Calculated properties

Calculations on the reaction Al(CH3CH(CH3)O)(C2H5)* → Al(CH3CH(CH3)O)* + C2H5* on Al-terminated γ-TiAl(110) with harmonic transition-state theory on RPBE//rev-vdW-DF2 yield a log10 kf(200 °C) in s⁻¹ of 5.7, a log10 kf(300 °C) in s⁻¹ of 7.0, a log10 kf(400 °C) in s⁻¹ of 7.9 and a log10 of the reverse rate constant in s⁻¹ at 300 °C, per site at unit coverages of 10.8.
Calculations on a Zn atom (bonded to 4 O; 2.60 Å from the defect) at interstitial H (charge +1; as a hydroxyl; nearest metals Ga at 2.3 Å, Zn at 2.4 Å, Zn at 2.5 Å, Zn at 2.6 Å and In at 3.1 Å) in amorphous In-Ga-Zn-O (In:Ga:Zn = 1:1:2) with DFT-r2SCAN (remark: not checked against measurements; a learned potential made the glass; without the cell's charged background, about 0.2 eV higher per unit of positive charge; with the core hole its sign may differ) yield an initial-state Zn 1s binding energy relative to the average for zinc in the defect-free film of 0.72 eV and an initial-state chemical shift of the Zn 1s XPS binding energy from the same atom's defect-free value of 0.15 eV.
Calculations on adsorbed atomic F on the (0001) surface of Ru (space group P63/mmc) (unreconstructed, with the B step (close-packed, with a triangular microfacet), on the vicinal (01-19) surface with terraces 10.5 Å wide on average, between A and B steps in turn, one F per 8.1 Å of step, with F at the step, bonded to 1 Ru of the step's edge) with DFT-PBEsol yield a height relative to the unrelaxed step edge of 1.70 Å, a signed horizontal distance from the ideal, unrelaxed step edge (downhill positive) of 0.68 Å and a shortest F-Ru interatomic distance of 1.90 Å.
Calculations on α-PbO2-structured TiO2 with 1 Ba replacing Ti and 1 vacant O site for every 12 formula units (relaxed to zero stress, lowest-energy configuration sampled) with DFT-PBEsol (remark: the same calculation in r2SCAN+rVV10 missed its lab check; the rutile cell is probably only metastable; the rutile cell is partly reconstructed; the rutile cell can't hold a distortion that may lower it; the α-PbO2-type cell is probably only metastable; the α-PbO2-type cell is partly reconstructed; these methods wrongly put other TiO2 phases below rutile; the α-PbO2-type cell's phonons weren't tested) yield a total energy with respect to the rutile phase of -94.0 meV per formula unit.
With DFT-r2SCAN, we obtain for a Cd_Hf center in m-HfO2 (net spin moment: 0 μB for charge 0, 1 μB for charge -1) (remark: one charge is never the lowest (negative U); one vibration describes it poorly; such barriers missed their lab check, and real ones can be far lower) a classical thermal barrier for electron capture from the 1D configuration-coordinate model, starting charge state 0 of 0.00 eV.
With r2SCAN ΔSCF, we obtain for an O atom (neighbours Ga at 1.84 Å (which has 4 O), Ga at 1.86 Å (4 O), Ga at 1.94 Å (5 O)) in amorphous In-Ga-Zn-O (In:Ga:Zn = 4:2:3) (pristine, quenched model 4) (remark: not checked against measurements; a learned potential made the glass) an O 1s chemical shift in binding energy, referenced to the average of all O sites in the defect-free film of 0.66 eV.
Calculations on aniline adsorbed on a-Si3N4 slab terminated by NH2 (4.3 nm⁻²) and NH (4.3 nm⁻²) (1.16 nm² periodic slab model) with transition-state theory on optB88-vdW//r2SCAN+rVV10 (remark: not checked against measurements; one patch of a glass that a learned potential made; the reference surface relaxed to a lower form; the slab has a lower form) yield an activation energy of non-dissociative desorption at 250 °C (Arrhenius) of 0.87 eV, a lg(k_des/s⁻¹), molecular desorption, T = 150 °C of 6.8, a lg(k_des/s⁻¹), molecular desorption, T = 250 °C of 8.8, a lg(k_des/s⁻¹), molecular desorption, T = 350 °C of 10.1 and a lg(k_des/s⁻¹), molecular desorption, T = 450 °C of 11.1.
With ωB97M-V/SMD//B3LYP-D4 with no outer waters, we obtain for the aqueous [Cu(C10H12N2O8)(H2O)]³⁻ ion (distorted trigonal bipyramidal, singlet, ligand bound by 2 amine N and 2 carboxyl O; ligand, in any protonation state: ethylenediaminetetraacetate) a q_IAO(Cu) of 0.69 e, an intrinsic atomic orbital charge on the ethylenediaminetetraacetate ligand of -3.58 e, an IAO charge on the water ligand of -0.11 e and a net atomic charge of the most positive H from IAO population analysis of 0.376 e.
Calculations on cubic Zr3Au2Al intermetallic (space group Fd-3m) (DFT-r2SCAN optimised crystal structure) with DFT-r2SCAN yield a specific Sharvin conductance, (001) plane of 0.252 ×10¹⁵ S/m², a specific Sharvin conductance, (110) plane of 0.247 ×10¹⁵ S/m² and a specific Sharvin conductance, (111) plane of 0.249 ×10¹⁵ S/m².
With a collision-limit estimate on ωB97M(2)//PBE0-D3(BJ), we obtain for the gas-phase reaction Zr(NCO)4 → Zr(NCO)3 + NCO (remark: not checked against measurements) a common logarithm of an upper bound on the high-pressure-limit rate constant in s⁻¹ at 200 °C of -35.8, a common logarithm of an upper bound on the high-pressure-limit rate constant in s⁻¹ at 300 °C of -26.2 and a common logarithm of an upper bound on the high-pressure-limit rate constant in s⁻¹ at 400 °C of -19.4.
With r2SCAN+rVV10, we obtain for the reaction GeH3* + H* → GeH2* + H2(g) (elimination from an adsorbed fragment; the group's H leaves with the other site's H) at two neighbouring atoms of a step's edge (Si-GeH3 and Si-H) on 2×1-reconstructed Si(001) with unrebonded SB steps, otherwise H-terminated (4.73 nm² simulation cell) a change in activation barrier due to zero-point energy of -0.13 eV.
Calculations on a shorted capacitor of tetragonal (P4mm) PbTiO3 (001) between SrO-ended SrRuO3(001) electrodes (17 cation planes thick, ending in TiO2, cubic perovskite SrRuO3 strained to fit the film, abrupt single-domain model, with Zr in place of all the outermost cations at its top interface, polarized toward the top interface) with spin-polarized r2SCAN+rVV10 on geometries relaxed without spin (remark: the same calculation in HSE06 missed its lab check; sensitive to spin; a band edge is near the Fermi level in r2SCAN+rVV10, so carriers may spill into the film) yield an electron Schottky barrier height with polarization pointing away from the interface of 1.57 eV, a φBn at the interface where P points from the film into the electrode of 0.20 eV, a depth of the valence-band maximum below the electrode Fermi level (P away from the interface) of 0.40 eV and a depth of the valence-band maximum below the electrode Fermi level (P toward the interface) of 1.78 eV.
With rev-vdW-DF2, we obtain for a cluster of 2 molybdenum atoms on the (101) face of α-cristobalite SiO2 bearing 4.9 silicon-bound CH3 groups per square nanometer (lowest-energy structure found, unreacted with the surface) (remark: the same calculation in r2SCAN+rVV10 missed its lab check; rests on an intact structure that is metastable against reacting with the surface) an energy gain per atom on clustering of isolated adatoms (positive if clustering is favourable) of 2.18 eV, an energy required to detach a single atom from the cluster onto the bare surface as an isolated adatom of 4.37 eV, a formation energy per atom relative to the bulk metal of 4.35 eV and an average binding energy per atom of the supported cluster, free-atom reference (positive = bound) of 2.41 eV.
Calculations on the bond scission of adsorbed HCOOH that gives HCOO* and H* on copper (111) with harmonic transition-state theory on RPBE//rev-vdW-DF2 (remark: the reactant is unbound in this method, so this means little) yield a log10 kf(200 °C) in s⁻¹ of 6.9, a log10 kf(300 °C) in s⁻¹ of 8.0 and a log10 kf(400 °C) in s⁻¹ of 8.7.
With HSE06+D3(BJ)//r2SCAN+rVV10, we obtain for Sb_4 cluster on monolayer MoS2 (unreacted on the surface) (remark: the same calculation in r2SCAN+rVV10 missed its lab check) an energy of the heaped or upright form less the flat-lying form of -1.55 eV.
With ωB97M-V//ωB97X-D3(BJ), we obtain for the process e⁻ + GeH3(NCO) → GeH3⁻ + NCO (DEA, gas phase) (remark: not checked against measurements) a thermochemical threshold at 0 K of 2.50 eV.
With DFT-HSE06, we obtain for erbium-doped wurtzite AlN (4.17% of cation sites) (no applied stress, one SQS realization with cell contents Al46Er2N48, uniformly poled (one domain)) (remark: not checked against measurements) a piezoelectric coefficient e33 of 1.60 C/m2, a piezoelectric coefficient e31 of -0.62 C/m2, a piezoelectric coefficient e15 of -0.34 C/m2 and an e31,eff of a substrate-clamped thin film of -1.14 C/m2.
With DFT-r2SCAN, we obtain for F on O's site next to a vacancy of Y in cubic Y2O3 (space group Ia-3) (charge -2, on the Y site with 6 O at 2.28 Å, atom: Y with 5 O at 2.12 to 2.36 Å and 1 F at 2.40 Å, 2.4 Å from the defect) a ground-state partial charge on yttrium from Bader analysis of 2.19 e and an Y Bader charge variation ΔQ with respect to the perfect lattice of -0.01 e.
With harmonic transition-state theory on r2SCAN+rVV10//rev-vdW-DF2, we obtain for breakdown of SiCl3CH2CHCH2 already adsorbed on Co/Si-terminated CoSi2(110) into CH2CHCH2* and SiCl3* (remark: the same calculation in rev-vdW-DF2 missed its lab check on barriers; only an estimate, as no saddle converged) a log10 kf(200 °C) in s⁻¹ of 0.5, a log10 kf(300 °C) in s⁻¹ of 2.6, a log10 kf(400 °C) in s⁻¹ of 4.1, a log10 of the reverse rate constant in s⁻¹ at 300 °C, per site at unit coverages of -2.3 and a log10 of the reactive uptake coefficient per gas-surface collision at T = 300 °C of -3.0.
With rev-vdW-DF2, we obtain for a parallel bilayer of H-MoTe2 in AbA AbA stacking (out-of-plane pressure of 0.5 GPa, stacking labeled bottom to top, anions in uppercase) (remark: not checked against measurements; sensitive to the choice of valence shells) a relative stacking enthalpy (AbA BcB set to zero) of 116.03 meV per unit cell and an interlayer distance between facing atomic planes of 4.074 Å.
With r2SCAN+SOC + Boltzmann transport, we obtain for tetragonal yttrium gold silicide YAu2Si2 (space group I4/mmm) (remark: the same calculation in r2SCAN missed its lab check) an a-axis electron mean free path at 295 K, ρλ/ρph of 8.83 nm, an electron mean free path λ along c at 295 K, from the ρλ product and the phonon-limited resistivity of 8.05 nm, a current-weighted electron mean free path along the a axis at 295 K of 9.49 nm and a c-axis electron mean free path at 295 K (current-weighted average) of 8.43 nm.
Calculations on dissolved Ag in Mo2N (space group I41/amd) (rich limits set by the pure elements or spontaneous vacancies, ignoring other compounds) with optB86b-vdW on r2SCAN geometries (remark: not checked against measurements; the host's order may not be its lowest; the perfect host can distort, which makes this less sure; a lower, rearranged form of the interstitial may be missing; this route is in doubt) yield an equilibrium activation energy for diffusion by the interstitial mechanism, relative to its most stable site (Mo-rich limit) of 6.50 eV and an equilibrium activation energy for diffusion by the interstitial mechanism, relative to its most stable site (N-rich limit) of 6.76 eV.
Calculations on beryllium-doped wurtzite ZnO (4.17% of cation sites) (no applied stress, one SQS realization with cell contents Zn46Be2O48, uniformly poled (one domain)) with DFT-HSE06 (remark: not checked against measurements) yield a piezoelectric coefficient e33 of 1.14 C/m2, a piezoelectric coefficient e31 of -0.56 C/m2, a piezoelectric coefficient e15 of -0.43 C/m2 and an e31,eff of a substrate-clamped thin film of -1.09 C/m2.
Calculations on the surface step cyclo[CH(SiH)CHCHCHCH]* → cyclo[CH(Si)CHCHCHCH]* + H* on the Si-terminated C54-TiSi2(111) surface with harmonic transition-state theory on r2SCAN+rVV10//rev-vdW-DF2 (remark: the same calculation in rev-vdW-DF2 missed its lab check on barriers) yield a log10 kf(200 °C) in s⁻¹ of 8.5, a log10 kf(300 °C) in s⁻¹ of 9.3, a log10 kf(400 °C) in s⁻¹ of 9.8 and a log10 of the reverse rate constant in s⁻¹ at 300 °C, per site at unit coverages of 11.4.
Calculations on gaseous Sn(SiH3)2 (name: bis(silyl)tin) with ωB97X-D3(BJ) yield an E_ZPE of 1.330 eV.
With HSE06+rVV10 on r2SCAN+rVV10 geometries, we obtain for single Bi adatom on suspended graphene with a 555-777 divacancy (3 pentagons, 3 heptagons) (remark: not checked against measurements; assumes that the spin changes freely) a trans-sheet penetration energy barrier measured from the as-landed position of 8.66 eV.
Calculations on calcium- and silicon-codoped wurtzite AlN, with 16.7% and 16.7% of cation sites occupied, respectively ((0001) epitaxial film, -1% biaxial strain, alloy modeled by one Al32Ca8Si8N48 SQS) with r2SCAN+rVV10 yield a volume/cation of 21.95 Å3, a lattice constant ratio (c/a) of 1.623, an average internal structural parameter u of 0.3804 and a σ∥ (mean in-plane stress, tensile positive) of -3.9 GPa.
Calculations on TiF4 on unpassivated RuAl(110) (adsorbed as the whole molecule, 1.00 per square nanometre) with r2SCAN+rVV10 (remark: this method missed its lab check) yield an electronic adsorption energy ΔE_ads, exothermic negative of -1.65 eV.
With HSE06 ΔSCF on r2SCAN+rVV10 geometries, we obtain for a surface Al atom (bonded to 3 O, and to C of the adsorbate; 0.5 Å above the adsorbate-free surface's top heavy atom; one of 2 alike) beside intact adsorbed MgCp2 on clean α-Al2O3(0001) (θ = 0.73 nm⁻²) (remark: its lab check passed, but had no case like this; partly dissociated, with a bond stretched by over 18%) a ΔBE(Al 2p3/2) vs. the substrate peak of -0.57 eV.
Calculations on Si–N scission by HF2⁻(aq) in SiH(NH2)2-NHSiH3 (H-rich nitride/polysilazane cluster model) (3 additional explicit H₂O, etchant at 1 mol L⁻¹, alternative pathway (associative) rather than the lowest found) with ωB97M-V/C-PCM//B3LYP-D4 (remark: this method missed its lab check; ωB97M-V's Si-N barriers are far below those from measured etch rates) yield a free energy of activation ΔG_act (25 °C, max. rise from reactants or any prior minimum) of 91.1 kJ/mol.
With DFT-HSE06, we obtain for Na atom occupying the B lattice site of a freestanding h-BN single layer (remark: such sites, shapes and spins missed their lab check) a nearest-neighbour Na–N distance in charge state +1 of 2.38 Å, an atomic charge of Na by Bader partitioning, total charge +1 of 0.91 e, a N_↑ − N_↓ (q = 0) of 2 μ_B, a nearest-neighbour Na–N distance in charge state 0 of 2.32 Å, an atomic charge of Na by Bader partitioning, total charge 0 of 0.89 e and a N_↑ − N_↓ (q = -1) of 1 μ_B.
With transition-state theory on r2SCAN+rVV10, we obtain for the reaction [C5H7O2]* + AlMe2(OiPr) → Me* + [C5H7O2]AlMe(OiPr)* (AlMe2(OiPr) = isopropoxodimethylaluminium) at a full inhibitor layer of acetylacetone (enol) (bound by Hacac → C5H7O2* + ½ H2; 2.7 per nm²) on W(110) (clean surface) (lateral cell area 1.48 nm², under 10 Pa of gas) (remark: not checked against measurements; from a constrained structure, not a true saddle; the product can fall back, so it assumes a further step that takes 1 s; with estimated vibrations) a log10 of the site-normalized net reaction rate in s⁻¹ at 150 °C, with competing channels neglected of -7.2, a log10 of the site-normalized net reaction rate in s⁻¹ at 250 °C, with competing channels neglected of -8.8 and a log10 of the site-normalized net reaction rate in s⁻¹ at 350 °C, with competing channels neglected of -9.9.